Simulation summary

amorphous indium gallium zinc oxide with an atomic ratio of In:Ga:Zn = 3:1:1, O atom (neighbours Ga at 1.98 Å (which has 5 O), Zn at 1.99 Å (4 O), In at 2.08 Å (5 O), In at 2.20 Å (6 O)), defect-free quenched configuration #1, spectral broadening 1 eV, measured ZnO peak used as the energy calibration standard by r2SCAN with a full core hole (remark: such values missed their lab check; a learned potential made the glass) => O K-edge absorption onset at a cross section of 0.25 Mb 532.07 eV, spectral centroid Ec of the oxygen K-edge absorption in the range 528 to 548 eV 538.85 eV, photon energy of the 1st of 3 absorption maxima at the oxygen K edge 535.3 eV, E_peak (O K-edge XAS, 2nd of 3 peaks) 540.0 eV, photon energy at the 3rd of 3 O K-edge absorption maxima 546.2 eV